Computed values

HSE run on Ca2Hf3O8 (100) (space group C2/m), 5.2 Å film (remark: doubtful: it includes the strain energy of another functional's geometry) finished: specific surface energy = 0.78 J m⁻²
PET-OMat-S (machine-learned potential) run on Y3RhPd2Sn3 (10-10) (space group P-62m), 19.5 Å film finished: specific surface energy = 1.13 J m⁻²
r²SCAN run on Lu2TlF7 (space group Cmmm), (100) surface, 6.9 Å film finished: specific surface energy = 0.49 J m⁻²
rev-vdW-DF2 run on PbHfO3 (110) (space group C2/m), 14.9 Å film (remark: doubtful: it includes the strain energy of another functional's geometry) finished: specific surface energy = 0.83 J m⁻²
r²SCAN run on Sc3P (010) (space group Pnma), 4.1 Å film finished: specific surface energy = 1.60 J m⁻²
GAM run on BaZn2Al (11-20) (space group R-3m), 4.4 Å film (remark: doubtful: it includes the strain energy of another functional's geometry) finished: specific surface energy = 0.65 J m⁻²
GGA-PBEsol run on Sc2Se3 (space group P21/m), (010) surface, 7.6 Å film finished: specific surface energy = 0.70 J m⁻²
rev-vdW-DF2 run on Sr2Ni3 (110) (space group Cmce), 4.5 Å film (remark: doubtful: it includes the strain energy of another functional's geometry) finished: specific surface energy = 0.79 J m⁻²
HSE run on Ca8PN4 (space group F-43m), (001) surface, 5.2 Å film (remark: doubtful: it includes the strain energy of another functional's geometry) finished: specific surface energy = 0.48 J m⁻²
r²SCAN run on RuCo3Cu (11-20) (space group R3m), 5.1 Å film (remark: doubtful: it includes the strain energy of another functional's geometry) finished: specific surface energy = 2.36 J m⁻²
HSE12 run on PdAuIn2 (space group P4/mmm), (110) surface, 7.0 Å film (remark: doubtful: it includes the strain energy of another functional's geometry) finished: specific surface energy = 0.64 J m⁻²
GGA-PBEsol run on half-Heusler TaCoSn (110), 10.4 Å film finished: specific surface energy = 2.49 J m⁻²